DFT results

According to PBE0-D3(BJ), gaseous HfCl3(SMe) has a shortest centre–ligand Hf–Cl bond length of 2.303 Å, a longest Hf-Cl bond length, centre to ligand of 2.320 Å, a d(Hf-S), centre to ligand of 2.370 Å, an IAO atomic charge at the Hf center of 1.15 e and a Bader partial charge on the Hf centre of 2.35 e. According to PBE0-D3(BJ), the gas-phase reaction CH3Br → CH3 + Br has a reaction enthalpy at 298 K of 289.2 kJ mol⁻¹ and an entropy of reaction at 298 K and 1 bar of 124 J/(mol K). At the transition-state theory on r2SCAN+rVV10 level, the reaction [C2F3O2]* + Ru(tmm)(CO)3 → [C2F3O2]Ru(tmm)(CO)2* + CO (Ru(tmm)(CO)3 = tricarbonyl(trimethylenemethane)ruthenium) at a full inhibitor layer of CF3COOH (bound by CF3COOH + OH* → C2O2F3* + H2O; 3.4 per nm²), less one molecule per cell, on amorphous SiO2 with 4.1 OH per nm² (1.45 nm² cell, gas at 10 Pa) (remark: not checked against measurements; an unconfirmed saddle; one patch of a glass that a learned potential made; the slab has a lower form; with estimated vibrations) shows an activation energy for reaction out of the adsorbed state from the Arrhenius equation at 250 °C of 1.79 eV, a log10(A / s⁻¹) for the reaction from the adsorbed state at 250 °C of 11.9, a log10[k(250 °C)/s⁻¹] for the adsorbed precursor state reacting of -5.3, a log10(k_−1/s⁻¹) for the reverse step at 250 °C of 11.5 and a log10 of the reaction probability at 250 °C of -17.7. According to DFT (PBEsol), polar orthorhombic HfO₂ with Sn substituting for 18.8% of the cations (stress-free, Hf₂₆Sn₆O₆₄ SQS supercell, one configuration) has a mean static dielectric constant at fixed strain of 22.8, a static dielectric tensor component ε_11 at fixed strain, with 1 along the long axis a of 19.2, a static dielectric constant along b at fixed strain of 24.3 and a polar-axis (c) static dielectric constant, strain-clamped of 24.8. At the hybrid DFT (HSE06) level, Zn and Hf co-doped wurtzite AlN (8.33% and 8.33% of cation sites, respectively) (stress-free, Al₄₀Zn₄Hf₄N₄₈ SQS supercell, one configuration) shows a longitudinal sound velocity v_33^D of 8.96 km/s. At the DFT (r2SCAN) level, an unsupported Ø 0.96 nm nanowire with [100] axial orientation, made of TiN (titanium nitride) (space group No. 225) (32 atoms per unit cell, composition Ti₁₆N₁₆, T = 300 K, transport along the wire axis) (remark: not checked against measurements; magnetic here, unlike the bulk, perhaps spuriously; its moments gain little, and may vanish with more k-points) shows a ballistic conductance of 9.21 G₀, a conductance per unit cross-section in the ballistic limit of 0.995 ×10¹⁵ S/m², a ballistic conductance per area normalized to the bulk value of 0.884, a CRTA conductivity divided by the bulk value at identical τ of 0.724 and a ratio of majority-spin to total ballistic conductance of 50 %. According to DFT (r2SCAN), an In atom (bonded to 6 O; 3.97 Å from the defect) at an O vacancy holding one H (charge +1; as H on metal; the missing O was bonded to 1 In and 3 Ga; nearest metals Ga at 2.1 Å, Ga at 2.1 Å, In at 2.2 Å, Ga at 2.4 Å and Ga at 3.2 Å) in amorphous In-Ga-O with In:Ga = 1:2 (remark: such values missed their lab check, which had only other elements; a learned potential made the glass) has a C_Q (e²qQ/h) of ¹¹⁵In of 197 MHz and an EFG asymmetry parameter η of 0.52. According to optB88-vdW//r2SCAN+rVV10, the reaction [C2H5O]* + HfCp(NMe2)3 → NMe2* + [C2H5O]Hf(C5H5)(NMe2)2 (HfCp(NMe2)3 = (cyclopentadienyl)tris(dimethylamido)hafnium) at a full inhibitor layer of ethanol (bound by EtOH → C2H5O* + ½ H2; 4.7 per nm²), less one molecule per cell, on bare Cu(111) (1.48 nm² cell) (remark: not checked against measurements) has a final-state energy with products adsorbed, relative to reactants at infinite separation of -1.27 eV and a reaction energy from the separated reactants to the separated products of -0.23 eV. At the r2SCAN-D4//ωB97X-D3(BJ) level, the gas-phase abstraction reaction of SiCl₄ with CH₃ to give SiCl₃ and CH₃Cl (remark: the same calculation in ωB97M-V missed its lab check on activation energies) shows an activation enthalpy at 298 K relative to the separated reactants on the doublet surface of 111.6 kJ mol⁻¹. According to r2SCAN+rVV10, BCl₃ on 4H-polytype SiC(0001) whose top Si atoms each carry one H (molecularly adsorbed at 1.02 per nm²) has a shortest nonbonded Cl···H distance between adsorbate Cl and surface H of 3.20 Å and a maximum change in B–Cl bond length upon adsorption of 0.001 Å. At the PBEsol ΔSCF on HSE06 geometries level, an O atom (bonded to 2 Si at 1.61 to 1.62 Å with an angle of 122°; 5.9 Å into the amorphous SiO2 from the interface) in a stack of amorphous SiO₂ on an amorphous InGaZnO₄ substrate (structural model 2) (remark: atoms' shifts narrowly missed their lab check; one small model of the interface; includes this model's interface dipole) shows an oxygen 1s binding energy minus its average over the interior of the amorphous InGaZnO₄ layer of 1.58 eV, an initial-state component of the oxygen 1s chemical shift from the mean peak position inside the amorphous InGaZnO₄ of -0.31 eV and a final-state screening component of the O 1s XPS shift from the mean line in the bulk-like region of the amorphous InGaZnO₄ of 1.89 eV. According to DFT (r2SCAN), interstitial H in a-InGaZnO₄ cooled at a rate of 270 K ps⁻¹ (charge state +1, H forms a hydroxyl on an O with two Zn neighbours (1.98, 1.99 Å) and one In (2.13 Å), nearest other O 1.47 Å from H) (remark: a learned potential made the glass; this method's wavenumbers just missed their lab check) has a harmonic vibrational frequency of the O-H stretch of 2466 cm^-1, a length of the O–H bond of 1.029 Å and a QTAIM charge of H of 0.63 e. At the CCSD(T)//ωB97X-D3(BJ) level, the gas-phase dissociative ionization e⁻ + BH3(PMe3) → BH2(PMe3)⁺ + H + 2 e⁻ (remark: not checked against measurements) shows a thermodynamic threshold energy at 0 K of 9.73 eV. According to rev-vdW-DF2//r2SCAN+rVV10, the reaction Si (adatom) + In (top layer) → Si (top layer) + In (adatom) (an adatom's exchange into the top layer) on clean InN(10-10) (1.61 nm² cell) (remark: not checked against measurements; a carrier lies partly on the slab's underside; its electronic state is in doubt) has an E_a (relative to an intermediate) of 0.90 eV and a barrier for the reverse reaction of 3.28 eV. According to scalar-relativistic Hartree-Fock, an isolated pair of neutral Sb and Hg atoms (lowest electronic state found, relative to the separate atoms) (remark: not checked against measurements) has an interaction energy at a separation of 2.6 Å of 0.838 eV, an interaction energy at a separation of 2.8 Å of 0.516 eV and an interaction energy at a separation of 3 Å of 0.354 eV. At the RPBE on rescaled r2SCAN geometries level, interstitial N in TiSi (space group Pnma) (most stable site, N next to 4 Ti and 2 Si, N taken from NH3 with release of H2) (remark: not checked against measurements) shows an energy of solution ΔE_sol (ZPE not included) of 1.72 eV and an energy of solution corrected for zero-point vibrations using r2SCAN frequencies of 1.30 eV.